[DFT-r2SCAN] Zr7In3N2 (Cmmm), neutral In vacancy, In-rich: ΔE_f = 3.15 eV
[r2SCAN+rVV10] Cu2CdGeTe2S2 (C2, no. 5), neutral vacant Cd site, cadmium-rich environment: ΔE_f = 1.39 eV
[DFT-r2SCAN] MgSi(BO3)2 (R-3), neutral O vacancy, O-rich: ΔE_f = 6.85 eV
[DFT-r2SCAN] Na2PdSe2 (Cmc21), neutral Se vacancy, Se-rich: ΔE_f = 2.52 eV
[DFT-r2SCAN] LiSr4B3N6 (Im-3m, no. 229), neutral vacant B site, boron-rich environment: ΔE_f = 4.81 eV
[r2SCAN+rVV10] CuAuTe4 (P2/c), neutral Au vacancy, Au-rich: ΔE_f = 1.25 eV
[DFT-r2SCAN] Mg2HgSe3 (Cc, no. 9), neutral vacant Mg site, magnesium-rich environment: ΔE_f = 4.83 eV
[DFT-r2SCAN] TiMnPt2 (P4/mmm), neutral Pt vacancy, Pt-rich: ΔE_f = 2.78 eV
[r2SCAN+rVV10] CsLiZnTe2 (I-4m2, no. 119), neutral vacant Zn site, zinc-rich environment: ΔE_f = 2.91 eV
[r2SCAN+U] Zn3Ni3(AsO4)4 (P21/c, no. 14), neutral vacant O site, oxygen-rich environment: ΔE_f = 2.11 eV
[r2SCAN+rVV10] NdCuS2 (P21/c, no. 14), neutral vacant S site, sulfur-rich environment: ΔE_f = 3.64 eV
[DFT-r2SCAN] Mg2CdZnSe4 (I-42m, no. 121), neutral vacant Zn site, zinc-rich environment: ΔE_f = 4.19 eV
[DFT-r2SCAN] Sr6YGa(BO3)6 (R-3, no. 148), neutral vacant O site, oxygen-rich environment: ΔE_f = 6.01 eV
[DFT-r2SCAN] pyrochlore Gd2Sn2O7, neutral vacant O site, oxygen-rich environment: ΔE_f = 4.38 eV
[DFT-r2SCAN] MgIn2GeN4 (Pmn21, no. 31), neutral vacant Ge site, germanium-rich environment: ΔE_f = 6.71 eV
[r2SCAN+rVV10] Ag2Al2SeS3 (C2, no. 5), neutral vacant Ag site, silver-rich environment: ΔE_f = 1.18 eV
[r2SCANh] Ca5MnO6 (C2/m, no. 12), neutral vacant O site, oxygen-rich environment: ΔE_f = 6.50 eV
[DFT-r2SCAN] Ca2NiTeO6 (P21/c, no. 14), neutral vacant O site, oxygen-rich environment: ΔE_f = 3.54 eV
[r2SCAN+rVV10] Cd3GaSbTe3 (R3m), neutral Te vacancy, Te-rich: ΔE_f = 2.56 eV
[DFT-r2SCAN] Fe3GaSi2 (P6/mmm, no. 191), neutral vacant Fe site, iron-rich environment: ΔE_f = 1.86 eV
[r2SCAN+rVV10] Cu2HgSnTeSe3 (Cm, no. 8), neutral vacant Se site, selenium-rich environment: ΔE_f = 1.53 eV
[DFT-r2SCAN] Zr2N (P-3m1, no. 164), neutral vacant N site, nitrogen-rich environment: ΔE_f = 4.15 eV
[r2SCAN+rVV10] KCaBr3 (Pnma), neutral Ca vacancy, Ca-rich: ΔE_f = 8.47 eV
[DFT-r2SCAN] Ac3N2 (R-3m), neutral N vacancy, N-rich: ΔE_f = 2.92 eV